DFT results

CdSnTe2 (P4mm); rev-vdW-DF2 (remark: doubtful); cell parameter along the c axis 4.066 Å
AlB2-type ScB2 (P6/mmm), +2% uniaxial strain along [11-20]; DFT (PBEsol); cell parameter along the c axis 3.474 Å; crystal density 3.692 g/cm³; nearest-neighbor distance averaged over all atoms 2.034 Å; shortest center-to-vertex distance in the Sc coordination polyhedron 2.504 Å; longest Sc–neighbour distance in the first coordination sphere 2.523 Å; mean lateral strain ε_lat -0.234 %; vs observed: unstrained ScB2 (AlB2 type, P6/mmm): density = 3.665 g/cm³ (calculated from lattice constants, X-ray); unstrained ScB2 (hexagonal, P6/mmm): a = 3.146, c = 3.518 Å